Q: What does r²SCAN ΔSCF on r²SCAN+rVV10 geometries give for a surface As atom (bonded to 3 Ga, and to Hf of the adsorbate; 0.2 Å below the adsorbate-free surface's top heavy atom; one of 2 alike) beside intact adsorbed HfCl4 on bare GaAs(110) surface (θ = 0.74 nm⁻²) (remark: its lab check passed, but had no case like this; its calibration, in a metal, may not carry over)?
A: The core-level As 3d5/2 binding energy (from the vacuum level of the adsorbate-free surface, calibrated to one measured line) is 45.59 eV.